Calculated properties

According to r2SCAN+rVV10, the cubic PbSe(111)/rhombohedral YOF(0001) interface has a work of separation of 0.195 J/m², a shortest distance across of 2.85 Å and an interface dipole of 0.102 eV. At the r2SCAN+rVV10 level, the cubic Ir(110)/cubic Na2S(110) interface, fit 2 (remark: this method failed a lab check: work of separation) shows a work of separation of 1.66 J/m². At the r2SCAN+rVV10 level, P4/nmm NaMgAs(001) on Fd-3m Ge(100) shows a work of separation of 0.682 J/m², a shortest distance across of 2.59 Å and an interface dipole of -2.11 eV. At the r2SCAN+rVV10 level, I-42d CuPN2(101) on P42/mnm MgF2(100) shows a work of separation of 0.776 J/m², a shortest distance across of 1.93 Å and an interface dipole of -0.590 eV. At the r2SCAN+rVV10 level, the cubic AgBr(110)/tetragonal SnO2(110) interface, fit 3 shows a work of separation of 0.851 J/m², a shortest distance across of 2.15 Å and an interface dipole of -0.0273 eV. At the r2SCAN+rVV10 level, Pnma GeSe(100) on Pnma Sn2S3(001) shows a work of separation of 0.309 J/m², a shortest distance across of 3.10 Å and an interface dipole of 0.00822 eV. At the r2SCAN+rVV10 level, the trigonal CaMg2N2(0001)/trigonal Ge2As2Te5(0001) interface shows a work of separation of 0.518 J/m², a shortest distance across of 2.99 Å and an interface dipole of -0.887 eV. At the r2SCAN+rVV10 level, the monoclinic SrBiO3(011)/hexagonal MoTe2(0001) interface shows a work of separation of 0.285 J/m², a shortest distance across of 3.39 Å and an interface dipole of -0.182 eV.